Calculated properties

Crystal & System & Theory & Remark & Result \\
\hline
V_As near the Al2O3/As-terminated GaAs(001) interface & 6.5 Å into the GaAs from interface 1, the upper As-terminated (001) face of GaAs against Al2O3, at a site bonded to 4 Ga & TASK & one site in one model; not converged with the cell's size; the same calculation in HSE06 missed its lab check & effective correlation energy U (charge 0) 0.03 eV \\
Te on Si's site near the interface of pseudomorphic Si0.75Ge0.25 on Si(001) & 2.1 Å into the Si0.75Ge0.25 from interface 1, at a site bonded to 4 Si & TASK & one site in one model; includes a wider rearrangement of the stack; the same calculation in HSE06 missed its lab check & effective correlation energy U (charge +1) 0.28 eV \\
Si_Al defect near the interface between amorphous Al2O3 and the amorphous SiO2 beneath it & at a depth of 1.7 Å in amorphous Al2O3 from interface 2, 4-fold coordinated by O & HSE06 & one site in one model; includes a wider rearrangement of the stack; not converged with the cell's size; an unsure charge correction; this method missed its lab check & effective correlation energy U (charge 0) -1.60 eV \\
indium on the arsenic site near the HfO2/indium-terminated InAs(001) interface & IF 1, upper cation-terminated (001) InAs face against HfO2, depth 8.2 Å in InAs, NN: 4 In & HISS & one site in one model; includes a wider rearrangement of the stack; not converged with the cell's size; the same calculation in HSE06 missed its lab check & effective correlation energy U (charge +2) 0.25 eV \\
near-interface V_Ga, fully strained (pseudomorphic) Al0.25Ga0.75N on GaN(0001) & 3.6 Å deep in GaN from interface 1, the Ga-polar (0001) face of GaN in contact with Al0.25Ga0.75N, 4-fold N coordinated & TASK & one site in one model; the same calculation in HSE06 missed its lab check & effective correlation energy U (charge -1) 0.42 eV; effective correlation energy U (charge -2) 0.43 eV \\
N vacancy near the interface of SiO2 on Si3N4 (model 2) & at a depth of 2.2 Å in amorphous Si3N4 from interface 2, 3-fold coordinated by Si & r2SCAN & one site in one model; the same calculation in HSE06 missed its lab check & effective correlation energy U (charge 0) -0.29 eV; effective correlation energy U (charge -1) 1.73 eV \\
O interstitial near the amorphous Al2O3/amorphous InGaZn4O7 interface & 0.1 Å deep in the amorphous Al2O3 measured from interface #1, number of bonds: 2 to O for charge +2 e, 2 to Al and 3 to Zn for charge -2 e & TASK & one site in one model; includes a wider rearrangement of the stack; the defect moves or rebonds away from this site; not converged with the cell's size; the same calculation in HSE06 missed its lab check & effective correlation energy U (charge -1) 0.68 eV \\
an As vacancy near the interface of HfO2 on Ga-terminated GaAs(001) & 7.6 Å into the GaAs from interface 1, the upper cation-terminated (001) face of GaAs against HfO2, at a site bonded to 4 Ga & TASK & one site in one model; the same calculation in HSE06 missed its lab check & effective correlation energy U (charge +2) -0.54 eV; effective correlation energy U (charge +1) 1.30 eV; effective correlation energy U (charge 0) -0.15 eV \\
Si on C's site near the interface of SiO2 on the polar faces of 4H-SiC (model 3) & 0.5 Å into the 4H-SiC from interface 2, the C face, (000-1), of 4H-SiC against SiO2, at a site bonded to 4 Si & r2SCAN & one site in one model; includes a wider rearrangement of the stack; not converged with the cell's size; the same calculation in HSE06 missed its lab check & effective correlation energy U (charge +1) 1.29 eV \\
arsenic vacancy near the interface between Al2O3 and In-terminated InAs(001) & IF 1, upper cation-terminated (001) InAs face against Al2O3, depth 2.0 Å in InAs, NN: 4 In & HISS & one site in one model; includes a wider rearrangement of the stack; the defect moves or rebonds away from this site; not converged with the cell's size; the same calculation in HSE06 missed its lab check & effective correlation energy U (charge -2) -0.58 eV \\
near-interface oxygen vacancy in the a-Al2O3/SnO(001) stack & at a depth of 3.8 Å in amorphous Al2O3 from interface 2, 3-fold coordinated by Al & TASK & one site in one model; a nearby site is lower; a lower state of another sort isn't counted; not converged with the cell's size; a lower structure may be missing; the same calculation in HSE06 missed its lab check & effective correlation energy U (charge +1) 0.87 eV \\
vacant O site near the amorphous Al2O3/monolayer MoS2 interface & at a depth of 3.7 Å in amorphous Al2O3 from interface 1, 3-fold coordinated by Al & r2SCAN+rVV10 & one site in one model; includes a wider rearrangement of the stack; the defect moves or rebonds away from this site; not converged with the cell's size; a lower structure may be missing; the same calculation in HSE06 missed its lab check & effective correlation energy U (charge +1) -1.35 eV \\
single O2 molecule in an interstitial position in amorphous 1:2 Ga-Zn oxide & void-adjacent site, where it sits as a triplet O2 molecule at charge 0, O–Zn bonds of 2.46 and 2.36 Å & r2SCAN & a learned potential made the glass; not checked against measurements, and a related check on crystals missed; one site in one model & effective correlation energy U 0.49 eV \\
Si vacancy near the interface of ZrO2/SiO2 on Si (001) & at a depth of 7.2 Å in the Si from interface 1, between its upper (001) surface and SiO2, site bound to 4 Si & HSE06 & one site in one model; a nearby site is lower; a lower state of another sort isn't counted; the defect moves or rebonds away from this site; this method missed its lab check & effective correlation energy U (charge 0) 0.25 eV \\
H_i in the interfacial region of GeO2 on Ge(110) & 7.7 Å deep in the Ge from interface 1, bonds to 2 Ge at charge +1 vs. 1 Ge at charge -1 & TASK & one site in one model; its depth differs with its charge; the same calculation in HSE06 missed its lab check & effective correlation energy U (charge 0) -0.50 eV \\
near-interface H interstitial in the o-HfO2(100)/a-Al2O3 stack & d = 3.5 Å from interface 1 into a-Al2O3, bonding: 1 O (q = +1), 2 Al (q = -1) & HSE06 & one site in one model; its depth differs with its charge; this method missed its lab check & effective correlation energy U (charge 0) -3.31 eV \\
a Si vacancy near the interface of HfO2/SiO2 on Si(110) & 6.5 Å into the Si from interface 4, the lower (110) face of Si against SiO2, at a site bonded to 4 Si & HISS & one site in one model; a nearby site is lower; a lower state of another sort isn't counted; the same calculation in HSE06 missed its lab check & effective correlation energy U (charge +1) 0.44 eV; effective correlation energy U (charge 0) 0.54 eV; effective correlation energy U (charge -1) 0.34 eV \\
Hf replacing Si near the interface of (100)-oriented orthorhombic Hf0.5Zr0.5O2 on amorphous SiO2 & at a depth of 2.1 Å in amorphous SiO2 from interface 2, 4-fold coordinated by O & r2SCAN & one site in one model; includes a wider rearrangement of the stack; involves a charge at which the stack's own anions bond to each other; not converged with the cell's size; its depth differs with its charge; the same calculation in HSE06 missed its lab check & effective correlation energy U (charge +2) 0.55 eV; effective correlation energy U (charge +1) -0.04 eV \\
O interstitial near the amorphous HfO2/amorphous InGaZn4O7 interface & at a depth of 2.4 Å in amorphous HfO2 from interface 1, bonded to 3 Hf + 1 O for q = +2 and to 4 Hf for q = -2 & HSE06 & one site in one model; includes a wider rearrangement of the stack; the defect moves or rebonds away from this site; not converged with the cell's size; this method missed its lab check & effective correlation energy U (charge -1) -1.64 eV \\
V_Ge near the SiO2/Si0.5Ge0.5(001) interface with Si0.5Ge0.5 coherently strained to Si & 2.1 Å into Si0.5Ge0.5 from interface no. 1, site having 2 Ge and 2 Si atoms as bonding partners & HISS & one site in one model; the defect moves or rebonds away from this site; includes a wider rearrangement of the stack; the carrier is trapped on other atoms nearby; its rebonding leaves an atom further out short of a bond; the same calculation in HSE06 missed its lab check & effective correlation energy U (charge -1) 0.18 eV \\
Ga on Si's site near the interface of amorphous SiO2 on amorphous InGaZnO4 & 1.0 Å into the amorphous SiO2 from interface 2, at a site bonded to 4 O & HISS & one site in one model; involves a charge at which the stack's own anions bond to each other; the same calculation in HSE06 missed its lab check & effective correlation energy U (charge 0) -0.96 eV \\
near-interface V_Al in a pseudomorphic Al0.5Ga0.5N/GaN(0001) heterostructure & 1.0 Å into Al0.5Ga0.5N from interface 2, N-face GaN (000-1) / Al0.5Ga0.5N, 4-fold N coordination & r2SCAN & one site in one model; the same calculation in HSE06 missed its lab check & effective correlation energy U (charge -1) 0.43 eV; effective correlation energy U (charge -2) 0.33 eV \\
O_i in the interfacial region of HfO2 on Si(001) & interface 2 (lower (001) face of Si, against HfO2), 0.9 Å into the Si, coordinated by 2 Si in charge state 0 and by 2 Si in charge state -2 & TASK & one site in one model; its rebonding leaves an atom further out short of a bond; the defect moves or rebonds away from this site; the same calculation in HSE06 missed its lab check & effective correlation energy U (charge -1) -4.16 eV \\
an interstitial O2 molecule in amorphous Ga-Zn oxide (Ga:Zn = 2:1) & at a site beside a void where it rests at charge 0 as a triplet O2 molecule, with O bonded to no metal, and O bonded to no metal & DD-PBE0 & a learned potential made the glass; not checked against measurements, and a related check on crystals missed; one site in one model & effective correlation energy U -0.32 eV \\